Simulation summary

heavily As-doped 4H-SiC (P6_3mc) with 2.08% substitution on the C sublattice (1.0×10²¹ cm⁻³), ordered array of neutral impurities on hexagonal (h) sites, 4 nearest-neighbor Si, pure host's r2SCAN lattice, local symmetry 3m, spin-orbit coupling neglected
functional: TASK on r2SCAN geometries
remark: the same calculation in HSE06 missed its lab check; another form is close in energy, and other methods may prefer it
optical effective mass for the same electron doping modeled by a rigid Fermi-level shift in the undoped host: 0.416 m_e
unscreened plasma energy E_p for an equal density of conduction electrons in the frozen band structure of the undoped crystal: 1.83 eV

2H-MoTe2:Nb (P63/mmc, 12.5% Mo-site substitution, [Nb] = 1.6×10²¹ cm⁻³), layered bulk, periodic dopants (q = 0), undoped r2SCAN+rVV10 cell, w/o SOC
functional: HSE06 on r2SCAN+rVV10 geometries
remark: this method missed its lab check; the sampled k-points may miss some valleys
optical mass m_opt with the acceptors replaced by host atoms and jellium at the same hole count: 1.23 m_e
bare plasma frequency ω_p of the pristine host at equal hole density in a uniform neutralising background: 1.35 eV

In-doped SiGe (F-43m, 8.7×10²⁰ cm⁻³, 3.7% of Si sites substituted), ordered alloy, neutral dopants in a periodic supercell, undoped r2SCAN lattice parameters, without SOC
functional: HSE06 on r2SCAN geometries
remark: this method missed its lab check
m_opt (pristine host, rigid-band model, equal hole density): 0.329 m_e
unscreened ħω_p (undoped host, rigid bands, same hole concentration): 1.91 eV

Si3Ge (P-4m2) with Al on 12.5% of the Ge sites (1.5×10²¹ cm⁻³), ordered alloy, periodic array of neutral dopants, at the undoped r2SCAN lattice, no spin-orbit coupling
functional: r2SCAN
remark: the same calculation in HSE06 missed its lab check
m_opt (pristine host, rigid-band model, equal hole density): 0.373 m_e
unscreened ħω_p (undoped host, rigid bands, same hole concentration): 2.36 eV

SiGe (F-43m) with Sb on 6.25% of the Si sites (1.5×10²¹ cm⁻³), ordered alloy, periodic array of neutral dopants, at the undoped r2SCAN lattice, no spin-orbit coupling
functional: r2SCAN
remark: the same calculation in HSE06 missed its lab check; the sampled k-points may miss some valleys
electron optical mass in the jellium-doped pure host at equal carrier density: 0.392 m_e
bare free-carrier plasmon energy of the impurity-free host with the same number of added electrons in jellium: 2.27 eV

2H-MoS2:P (P63/mmc, 6.25% S-site substitution, [P] = 2.3×10²¹ cm⁻³), layered bulk, periodic dopants (q = 0), undoped r2SCAN+rVV10 cell, w/o SOC
functional: r2SCAN on r2SCAN+rVV10 geometries
remark: the same calculation in HSE06 missed its lab check
m_opt (pristine host, rigid-band model, equal hole density): 0.963 m_e
unscreened ħω_p (undoped host, rigid bands, same hole concentration): 1.82 eV

antimony-doped Si3Ge (P-4m2) with [Sb_Ge] = 1.5×10²¹ cm⁻³ (12.5% of that sublattice), ordered alloy, neutral dopants in a periodic supercell, undoped r2SCAN lattice parameters, without SOC
functional: r2SCAN
remark: the same calculation in HSE06 missed its lab check; the sampled k-points may miss some valleys
electron optical mass in the jellium-doped pure host at equal carrier density: 0.461 m_e
bare free-carrier plasmon energy of the impurity-free host with the same number of added electrons in jellium: 2.12 eV

3C-SiC (F-43m) with Ga on 3.12% of the Si sites (1.5×10²¹ cm⁻³), periodic array of neutral dopants, at the undoped r2SCAN lattice, no spin-orbit coupling
functional: LAK on r2SCAN geometries
remark: the same calculation in HSE06 missed its lab check
m_opt (pristine host, rigid-band model, equal hole density): 0.710 m_e
unscreened ħω_p (undoped host, rigid bands, same hole concentration): 1.71 eV

zinc-blende SiC (3C, F-43m) with 3.7% Te substitution on the Si sublattice (1.8×10²¹ dopants/cm³), regular array of uncharged dopant atoms, r2SCAN-optimized cell of the undoped host, site point group -43m, spin-orbit effects omitted
functional: TASK on r2SCAN geometries
remark: the same calculation in HSE06 missed its lab check; another form is close in energy, and other methods may prefer it
optical effective mass for the same electron doping modeled by a rigid Fermi-level shift in the undoped host: 0.396 m_e
unscreened plasma energy E_p for an equal density of conduction electrons in the frozen band structure of the undoped crystal: 3.53 eV

2H-WSe2:P (P63/mmc, 6.25% Se-site substitution, [P] = 2.0×10²¹ cm⁻³), layered bulk, periodic dopants (q = 0), undoped r2SCAN+rVV10 cell, w/o SOC
functional: TASK on r2SCAN+rVV10 geometries
remark: the same calculation in HSE06 missed its lab check
m_opt (pristine host, rigid-band model, equal hole density): 0.867 m_e
unscreened ħω_p (undoped host, rigid bands, same hole concentration): 1.79 eV

heavily Sb-doped 4H-SiC (P6_3mc) with 2.78% substitution on the C sublattice (1.3×10²¹ cm⁻³), ordered array of neutral impurities on hexagonal (h) sites, 4 nearest-neighbor Si, pure host's r2SCAN lattice, local symmetry 3m, spin-orbit coupling neglected
functional: LAK on r2SCAN geometries
remark: the same calculation in HSE06 missed its lab check; another form is close in energy, and other methods may prefer it
optical effective mass for the same electron doping modeled by a rigid Fermi-level shift in the undoped host: 0.456 m_e
unscreened plasma energy E_p for an equal density of conduction electrons in the frozen band structure of the undoped crystal: 2.02 eV

crystalline Si3Ge (P-4m2) with 2.5×10²⁰ cm⁻³ of As impurities at 2.08% Ge-site occupancy, ordered alloy, neutral dopants in a periodic supercell, undoped r2SCAN lattice parameters, without SOC
functional: LAK on r2SCAN geometries
remark: the same calculation in HSE06 missed its lab check; the sampled k-points may miss some valleys
electron optical mass in the jellium-doped pure host at equal carrier density: 0.450 m_e
bare free-carrier plasmon energy of the impurity-free host with the same number of added electrons in jellium: 0.877 eV